{"formula": "BaS8", "sg": "No. 5", "xc": "r²SCAN", "average volume per atom [Å³ per atom]": 32}
{"formula": "W2C", "sg": "Pbcn", "xc": "the Boltzmann equation for a metal (on r²SCAN's electron-phonon coupling, with PBEsol's spin-orbit correction)", "r2SCAN electron mean free path at 300 K, including any spin-orbit correction [nm]": 3.1, "ρ_ph(300 K) from r2SCAN with any SOC correction [μΩ·cm]": 45.88, "r2SCAN resistivity of a square wire of width 8 nm at 300 K, including any spin-orbit correction [μΩ·cm]": 51.8, "Drude relaxation time at 300 K (r2SCAN, with any spin-orbit correction) [fs]": 5.7, "resistivity anisotropy ρ_max/ρ_min (r2SCAN, with any spin-orbit correction)": 1.55, "ρ_ph(300 K) along the best-conducting direction (r2SCAN, SOC-corrected where applicable) [μΩ·cm]": 39.65}
{"formula": "NbRuSi", "sg": "No. 189", "xc": "linear response in r²SCAN", "electron-phonon coupling constant λ": 1.38}
{"formula": "BaMo3S6", "sg": "No. 38", "xc": "r²SCAN", "theoretical density [g/cm³]": 4.55, "cohesive energy per atom [eV per atom]": 4.74}
{"formula": "In4GaN5", "sg": "P42/mnm", "case": "(101) surface", "xc": "r²SCAN+rVV10", "E_surf [J/m^2]": 1.5}
{"formula": "LiSH", "sg": "P4/nmm", "xc": "vdW-DF-cx", "theoretical density [g/cm³]": 1.33, "formation energy with respect to competing phases [meV atom⁻¹]": 34, "measured": "LiSH (P42/mmc): density 1.38 g/cm³"}
{"formula": "NaGaBiSb3", "sg": "No. 62", "xc": "r²SCAN+rVV10", "average volume per atom [Å³ per atom]": 31}
{"formula": "NdBi2", "sg": "No. 64", "xc": "r²SCAN+rVV10", "remark": "4f moments left out", "magnetic moment [μB/atom]": 0.0}
{"formula": "Cs4Si4Te3Se7", "sg": "Cc", "case": "(110) surface", "xc": "r²SCAN+rVV10", "E_surf [J/m^2]": 0.2}
{"formula": "CaAlO(BO3)", "sg": "No. 15", "xc": "r²SCAN", "electronic dielectric constant": 2.55, "min. optical phonon freq. (Γ point) [cm⁻¹]": 82, "maximum zone-center phonon frequency with LO-TO splitting [cm⁻¹]": 1392}
{"formula": "TlCu3S2", "sg": "No. 164", "case": "temperature: 900, bands: hse06, carriers: holes, doping: 19", "xc": "AMSET without the carriers' screening of phonons (r²SCAN's bands fitted to HSE06's, with spin-orbit coupling)", "S (AMSET, p = 10¹⁹ cm⁻³, T = 900 K) [μV K⁻¹]": 557, "maximum p-type power factor at 900 K from AMSET [μW/(cm K²)]": 10.0, "peak thermoelectric power factor (PF) for holes along the most favorable axis calculated with AMSET at 900 K [μW/(cm K²)]": 13.7, "ratio of the maximum p-type power factor along the best axis to the worst-axis power factor at the same carrier concentration (AMSET, 900 K)": 5.2, "ZT_max (p-type, T = 900 K, κ_ph assumed)": 0.67}
{"formula": "Bi3Po2Te2", "sg": "R-3m", "case": "start: r²SCAN", "xc": "G0W0 from r²SCAN", "hot-electron lifetime at 2 eV (G0W0) [fs]": 5.3, "single-shot GW inelastic MFP of excited electrons at 2 eV [nm]": 3.8, "hot-hole lifetime at 2 eV (G0W0) [fs]": 12.0, "G0W0 hole inelastic mean free path at 2 eV [nm]": 8.8, "single-shot GW inelastic MFP of excited electrons at 5 eV [nm]": 2.5}
{"formula": "CuNi3O7", "sg": "P-1", "case": "(001) surface", "xc": "r²SCAN", "ionization potential [eV]": 6.6}
{"formula": "TlY2Cu3O6", "sg": "No. 12", "xc": "r²SCAN+U", "average volume per atom [Å³ per atom]": 15}
{"formula": "CdBi2O", "sg": "No. 53", "case": "wavelength: 633, thickness: 10", "xc": "r²SCAN, from the optical spectrum", "free-carrier plasma energy [eV]": 1.17}
{"formula": "Nb2O3F3", "sg": "No. 199", "xc": "r²SCAN", "magnetic moment [μB/atom]": 0.1}